Calculated properties

* Fe$_3$Ga$_2$Si$_3$ [P-1]: DFT (r2SCAN) maximum spin moment within an atomic sphere 0.43 μ_B
* WRhZn [P4/nmm]: DFT (r2SCAN) ρλ figure of merit along the worst transport axis 21.9 ×10⁻¹⁶ Ω m²